InGaZnO4 in a low-density amorphous state at 5.53 g/cm³, O atom (bonded to 1 Ga and 2 Zn at 1.80 to 1.97 Å), no defects, quench #1
functional: LAK on r²SCAN geometries
remark: such values missed their lab check; a learned potential made the glass; the sign means little, as η is near 1
quadrupole coupling C_Q of ¹⁷O: -4.12 MHz